Calculations on Zr replacing Nb (ZrNb) (site 3 of 5) in monoclinic ordered NbAs₀.₅P₀.₅ (space group #5) (1 in 16) with r²SCAN+D3(BJ)-ATM (remark: doubtful) yield a computed gap between filled and empty levels of 0.000 eV.
With MACE-MPA-0 (machine-learned potential), we obtain for hexagonal As1 Hf6 Mn1 P1 (space group #174) a shear modulus (Hill average) of 53.29 GPa, a Young's modulus (Hill average) of 141.8 GPa, a highest zone-centre vibration of the computed cell of 209.3 cm⁻¹, an energy of mixing from Hf6MnAs2 and Hf6MnP2 in the P-62m structure of -1.454 meV/atom, a Poisson's ratio (Hill average) of 0.331 and a longitudinal speed of sound in a polycrystal of 4.132 km/s.
With r²SCAN+D3(BJ)-ATM, we obtain for the neutral Bi vacancy (VBi) in tetragonal Bi1 Pd6 Ti1 (space group #123) (32-atom cell, from the pure elements) a formation energy of 1.44 eV.
With DFT-PBEsol, we obtain for In replacing Sn (InSn) in cubic Ag1 Cu4 Sn1 (space group #216) (1 in 4) a substitution energy of 0.00 eV.
Calculations on the tetragonal Hf4 Rh3 Ru1 (100) surface (space group #139) (4.5 Å film) with DFT-PBEsol yield a work function of 4.01 eV.
With PET-OMat-S (machine-learned potential), we obtain for triclinic Cu1 Ir4 Ni5 Pt4 (space group #2) a transverse speed of sound in a polycrystal of 2.436 km/s and an elastic Debye temperature of 341.3 K.
Calculations on tetragonal Fe1 Mo1 Ni1 Rh1 (space group #119) with DFT-r2SCAN yield a density of states within about 0.2 eV of the Fermi level of 0.577 states/eV per atom, a mean Fermi velocity of 3.955 10⁵ m/s, a spin polarisation near the Fermi level of -5.43 % and a largest spin moment on one atom of 2.733 μB.
With DFT-PBEsol, we obtain for cubic Ba1 Mo1 Ni1 O6 Sr1 (space group #216) a transverse speed of sound in a polycrystal of 3.451 km/s and an elastic Debye temperature of 496.0 K.
With r²SCAN+SOC, we obtain for the orthorhombic Ag1 Ba2 Sr1 (100) surface (space group #62) (8.5 Å film) a work function of 2.21 eV.
Calculations on an atomically thin sheet of rhombohedral I6 In2 Zr1 (space group #148) (4 layers) with DFT-HSE06 yield an electron affinity of 3.98 eV.
With vdW-DF2, we obtain for a neutral O vacancy in Mg2SiO4 (space group I-42d) (56-atom cell, from the pure elements) (remark: doubtful: it includes the strain energy of another functional's geometry) a formation energy of 6.36 eV.
With DFT-HSE06, we obtain for vanadium replacing Hf in rhombohedral Al4 C6 Hf2 Nb1 (space group #166) (1 in 8) a density of states within about 0.4 eV of the Fermi level of 0.141 states/eV per atom.
Calculations on a neutral F interstitial in CsHgAlF6 (space group P312) (27-atom cell) with DFT-r2SCAN yield a largest shift of a host atom of 0.564 Å.
Calculations on a neutral Sc interstitial (Scᵢ) in trigonal I1 O6 Pb1 Sc1 (space group #149) (27-atom cell) with DFT-r2SCAN yield a net spin moment of the cell of 0.999 μB and a largest spin moment on one atom of 0.132 μB.
With HSE12s, we obtain for tetragonal Mg2 Pd3 Y1 (space group #123) a density of states within about 0.4 eV of the Fermi level of 0.370 states/eV per atom.
Calculations on the neutral Zn vacancy (VZn) in tetragonal Ag6 Ga1 Zn1 (space group #123) (32-atom cell) with r²SCAN+D4 yield a density of states within about 0.4 eV of the Fermi level of 0.283 states/eV per atom.